formula & space group & system & theory & remark & result \\
\hline
monoclinic ordered TiSi₀.₅Ge₁.₅(100) & C2 & 6.5 Å film & r2SCAN & - & E_vac − E_F 4.32 eV \\
monoclinic TiMoPt₂Ni₂(010) & Cm & 8.2 Å film & LDA & doubtful: it includes the strain energy of another functional's geometry & E_surf 3.01 J m⁻² \\
cubic Fe(001) & Fm-3m & 8.5 Å film & PBEsol & doubtful & average distance from each atom to its closest neighbor 2.355 Å; extent of the slab's atomic coordinates along the surface normal 6.671 Å; shortest interatomic distance 2.342 Å \\
tetragonal FeGa₂Se₄ & P-42m & neutral vacancy on the Se sublattice, 28-atom cell, from the pure elements & PBE & - & formation enthalpy 2.64 eV \\
trigonal WAlN₂ & P3m1 & - & PBE & - & unit cell dimension a 2.997 Å; c-axis lattice parameter 5.804 Å; density 8.783 g cm⁻³; average distance from each atom to its closest neighbor 1.908 Å; shortest interatomic distance 1.853 Å \\
TiBiRu2O6 & R3 & - & r2SCAN+rVV10 & - & net magnetization 0.10 Bohr magnetons per atom \\
Si7C & P-43m & - & GFN1-xTB (tight binding) & - & N(E) within ~0.4 eV of E_F 0.271 states/eV per atom \\
tetragonal SrCa₂F₆ & I4/mmm & neutral vacancy on the F sublattice (10-fold site), 36-atom cell & PBE & - & net spin magnetization integrated over the cell 1 μ_B; largest local magnetic moment (spin contribution) 0.027 μ_B \\
cubic Co₃NiSi₈ & Pm-3m & neutral Si-on-Co antisite, 24-atom cell & r2SCAN & - & N(E) within ~0.4 eV of E_F 0.219 states/eV per atom \\
rhombohedral CdCl₂ & R-3m & freestanding sheet, 1 layer & PBE+D3(BJ) & - & formation energy per atom -1.13 eV per atom \\
rhombohedral YAgF₄(11-20) & R-3m & 7.9 Å film & HSE06 & - & theoretical energy gap 4.68 eV \\
MgO & Fm-3m & neutral Li interstitial, 54-atom cell, O-rich & MACE-MPA-0 (machine-learned potential) & doubtful: it includes the strain energy of another functional's geometry & formation enthalpy 3.30 eV \\
cubic TiNbCo₄ & F-43m & - & r2SCAN & - & N(E) within ~0.4 eV of E_F 1.187 states/eV per atom; spin polarisation in the vicinity of the Fermi level 5.51 %; largest local magnetic moment (spin contribution) 1.423 μ_B \\
monoclinic ordered W₀.₈Mo₀.₂(100) & C2/m & 6.4 Å film & EAM (force field) & - & E_surf 3.10 J m⁻² \\
monoclinic SrCaZn₄P₄ & C2/m & - & r2SCAN & - & unit cell dimension a 15.60 Å; b 4.049 Å; c-axis lattice parameter 7.007 Å; density 4.310 g cm⁻³; average distance from each atom to its closest neighbor 2.540 Å; ∠(a, c) of the conventional cell 116.7 ° \\
monoclinic ordered Sn₀.₅Ge₀.₅O₂(010) & P2₁/c & 4.6 Å film & MACE-MPA-0 (machine-learned potential) & - & E_surf 0.91 J m⁻² \\
SnGe & P21/m & neutral Ge vacancy (next to 1 Ge and 3 Sn), 24-atom cell & PBE & - & N(E) within ~0.4 eV of E_F 0.321 states/eV per atom \\
orthorhombic TaV(100) & Cmmm & 9.7 Å film & PBEsol & doubtful: it includes the strain energy of another functional's geometry & E_surf 2.61 J m⁻² \\
orthorhombic ordered Sc₀.₇₅In₀.₂₅N & Pmmm & substitutional Al on the In site, 1 in 4 & PBE & - & theoretical widest gap in the density of states around E_F 0.647 eV; theoretical gap between the highest occupied and lowest unoccupied levels 0.647 eV \\
trigonal In₂GaP₃ & P3m1 & neutral vacancy on the P sublattice (next to 1 Ga and 3 In), 24-atom cell, from the pure elements & PBEsol & doubtful & formation enthalpy 2.33 eV \\
vacancy-ordered double perovskite Cs2SnBr6 & Fm-3m & (111) surface, 12.5 Å film & PBEsol & - & E_vac − E_CBM 4.74 eV \\
TiWGe2Si2 & F222 & (110) surface, 6.2 Å film & PBEsol & - & E_vac − E_F 4.44 eV \\
Si(111) & - & 12.6 Å film, hydrogen-capped & HSEsol & - & E_vac − E_CBM 3.62 eV \\
monoclinic MoReS₄ & Cm & freestanding sheet, 1 layer & optB86b-vdW & doubtful: it includes the strain energy of another functional's geometry & formation energy per atom -0.67 eV per atom \\